## tellurantimony (Sb2Te3), Cr_i, with the pure elements as reservoirs
rev-vdW-DF2 with HSE06 band edges results
remark: an unsure finite-size correction; a lower state may be missing; not checked against measurements
ΔH_f (E_F = E_VBM + E_g/2): 1.16 eV
energetically most favorable charge state, Fermi level halfway between VBM and CBM: 1 e

## Zn2SnO4 (space group P4122), Er on Zn's site, on the 4c site with 4 O neighbours at a mean 1.99 Å, with the pure elements as reservoirs
rev-vdW-DF2 with HSE06 band edges results
remark: the guest's 4f shell is frozen; not checked against measurements
ΔH_f (E_F = E_VBM + E_g/2): -5.05 eV
energetically most favorable charge state, Fermi level halfway between VBM and CBM: 1 e

## CaF2 (space group Fm-3m, #225), Mg_Ca, with the pure elements as reservoirs
DFT-HSE06 results
remark: not checked against measurements
ΔH_f (E_F = E_VBM + E_g/2): 2.03 eV
energetically most favorable charge state, Fermi level halfway between VBM and CBM: 0.00 e
formation energy in the 0 charge state with the Fermi level at the valence band maximum: 2.03 eV
formation energy in the -2 charge state with the Fermi level at the valence band maximum: 20.51 eV

## cubic perovskite SrTiO3, Cu_i, with the pure elements as reservoirs
DFT-HSE06 results
remark: a lower state may be missing; not checked against measurements
ΔH_f (E_F = E_VBM + E_g/2): 2.11 eV
energetically most favorable charge state, Fermi level halfway between VBM and CBM: 2 e
formation energy in the +3 charge state with the Fermi level at the valence band maximum: -2.19 eV
formation energy in the +2 charge state with the Fermi level at the valence band maximum: -1.22 eV
formation energy in the +1 charge state with the Fermi level at the valence band maximum: 1.18 eV